First-principles data

Crystal  Space group  Method  Calculated band gap [eV]
Ag1 La2 Pb1  Fm-3m, #225  SG4  0.00